| formula | space group | case | theory | remark | result |
|---|---|---|---|---|---|
| Hf2TaSi2 (100) | P4/mbm, tetragonal | 16.9 Å film | LDA | - | density of states within about 0.2 eV of the Fermi level 0.653 states/eV per atom |
| RuAl8 (110) | I4/mmm, tetragonal | 11.9 Å film | PBEsol | - | density of states within about 0.2 eV of the Fermi level 0.480 states/eV per atom |
| WRh2Co | - | slab cut parallel to the (100) plane, about 8 Å thick ({0001} on the underlying hexagonal axes), with Mo for the outermost Co | PBEsol | - | density of states within about 0.2 eV of the Fermi level 1.022 states/eV per atom; spin polarisation near the Fermi level -1.16 %; largest spin moment on one atom 0.519 μB |
| YTaN2 | R-3m, rhombohedral | - | r2SCAN | - | density of states within about 0.2 eV of the Fermi level 0.327 states/eV per atom; mean Fermi velocity 6.312 10⁵ m/s |
| La2Pd6Al | R-3m, rhombohedral | - | vdW-DF-C09 | - | density of states within about 0.2 eV of the Fermi level 0.335 states/eV per atom |
| Ca4ZrPd5 | P4/mmm, tetragonal | - | PBEsol | doubtful | density of states within about 0.2 eV of the Fermi level 0.399 states/eV per atom |
| BaMg2AuZn (100) | I4mm, tetragonal | 4.5 Å film | PBEsol | - | density of states within about 0.2 eV of the Fermi level 0.752 states/eV per atom |
| CaTi2Ir3 (110) | P4/mmm, tetragonal | 8.6 Å film | HSE06 | - | density of states within about 0.2 eV of the Fermi level 0.522 states/eV per atom |
| Hf2TiMoN2 (010) | Amm2, orthorhombic | 3.7 Å film | PBEsol | - | density of states within about 0.2 eV of the Fermi level 1.053 states/eV per atom |
| MgScGa | - | slab cut parallel to the (110) plane, about 9 Å thick, with La for the outermost Sc | BEEF-vdW | - | density of states within about 0.2 eV of the Fermi level 0.443 states/eV per atom |
| Y3Ge2Si2 (001) | C2/m, monoclinic | 6.7 Å film | HSE06 | - | density of states within about 0.2 eV of the Fermi level 0.457 states/eV per atom |
| Ti2V2Mn (101) | I4/mmm, tetragonal | 11.8 Å film | LDA | - | density of states within about 0.2 eV of the Fermi level 1.287 states/eV per atom |
| WSeTe | C2/m | - | rVV10 | - | density of states within about 0.2 eV of the Fermi level 0.266 states/eV per atom |
| HfTaGaC (11-20) | P-3m1, trigonal | 7.9 Å film | r2SCAN | - | density of states within about 0.2 eV of the Fermi level 0.491 states/eV per atom |
| Sr4Sb2N | - | (100) film, about 10 Å thick (on the ordered crystal's own axes) | HSE06 | - | density of states within about 0.2 eV of the Fermi level 0.918 states/eV per atom |
| La4Pd2Ag5 | P2/m | (100) surface, 14.8 Å film | mBEEF | - | density of states within about 0.2 eV of the Fermi level 0.762 states/eV per atom |
| L10 TaIr (110) | - | 10.1 Å film | r²SCAN+SOC | - | density of states within about 0.2 eV of the Fermi level 1.038 states/eV per atom |
| ZrVSb (001) | I4/mmm, tetragonal | 14.3 Å film | r2SCAN | - | density of states within about 0.2 eV of the Fermi level 0.720 states/eV per atom |
| Co6Pd (100) | I4/mmm, tetragonal | 6.3 Å film | r2SCAN | - | density of states within about 0.2 eV of the Fermi level 0.884 states/eV per atom; spin polarisation near the Fermi level -70.81 %; largest spin moment on one atom 2.123 μB |
| W2B3 | Imm2, orthorhombic | - | HSE06 | - | density of states within about 0.2 eV of the Fermi level 0.215 states/eV per atom |
| Mg3Si2 | - | (100) film, about 8 Å thick | PBEsol | - | density of states within about 0.2 eV of the Fermi level 0.291 states/eV per atom |
| Ti6In2O | P-3m1 | (10-10) surface, 20.3 Å film | vdW-DF3-opt2 | - | density of states within about 0.2 eV of the Fermi level 1.222 states/eV per atom |
| Ag8Al (001) | I4/mmm, tetragonal | 8.1 Å film | r2SCAN | doubtful: the k-mesh, or the interpolation on it, may be too coarse | density of states within about 0.2 eV of the Fermi level 0.362 states/eV per atom |
| La2Ni2Sn (100) | P4/mbm, tetragonal | 11.2 Å film | PBEsol | - | density of states within about 0.2 eV of the Fermi level 0.646 states/eV per atom |
| Ti2V2C3 (001) | C2/m, monoclinic | 4.9 Å film | HSE12s | doubtful: a missing or small moment may come from starting with too little spin, or none | density of states within about 0.2 eV of the Fermi level 0.441 states/eV per atom |
| Zr3NbAl2C2 | P3m1, trigonal | - | r²SCAN+D3(BJ) | - | density of states within about 0.2 eV of the Fermi level 0.362 states/eV per atom |
| Hf2Au3 (100) | P4/nmm, tetragonal | 8.8 Å film | HSE06 | - | density of states within about 0.2 eV of the Fermi level 0.354 states/eV per atom |
| Pd2B (110) | Pnnm, orthorhombic | 6.9 Å film | vdW-DF | - | density of states within about 0.2 eV of the Fermi level 0.334 states/eV per atom |
| Ni2Au3CuSn6 (11-20) | P-31m, trigonal | 10.7 Å film | HSE12 | doubtful | density of states within about 0.2 eV of the Fermi level 0.381 states/eV per atom |
| CaMgLaAg | P4mm | (110) surface, 10.6 Å film | mBEEF | - | density of states within about 0.2 eV of the Fermi level 0.886 states/eV per atom |
| CaRhSiN | P4/nmm, tetragonal | - | PBEsol | - | density of states within about 0.2 eV of the Fermi level 0.177 states/eV per atom; shear modulus (Hill average) 59.03 GPa; Young's modulus (Hill average) 153.2 GPa; elastic constant C11 161.5 GPa; elastic constant C12 99.80 GPa; elastic constant C13 96.73 GPa |
| Ta2Mo9 (100) | P-1, triclinic | 15.5 Å film | MVS | - | density of states within about 0.2 eV of the Fermi level 0.720 states/eV per atom |